First-principles data

Task: estimate the rev-vdW-DF2 result for the reaction RhCl(PF3)2* + Si* → Rh(PF3)2* + SiCl* on Rh(211) precovered with 4.5 Si per nm² (1.78 nm² cell).
Answer: Rh-Cl bond length in the transition state (breaking bond) 3.61 Å, length of the forming Cl-Si bond in the transition state 2.93 Å, magnitude of the TS imaginary frequency with the slab atoms held fixed 14 1/cm, transition-state net Bader charge of the adsorbate -0.01 e and zero-point energy correction to the forward activation energy -0.02 eV